DFT results

Within r2SCAN, Te on Sb's site in zinc-blende GaSb [F-43m] (charge +1) is found to have a distance between Te and its 4 nearest Ga neighbours of 2.76 Å and a force constant k of the Te–Ga stretch (4 nearest Ga atoms) of 2.7 eV/Å².